First-principles data

PBEsol gives La2NiO4 (space group I4/mmm) (+1.5% uniaxial strain parallel to [001]) (remark: not the ground state) a magnetic moment per atom of 0.06 μB per atom. TASK gives CuV3O8 (space group C2/m) (remark: doubtful: the result may have an error that comes from the set-up or the analysis) a magnetic moment per atom of 0.13 μB per atom.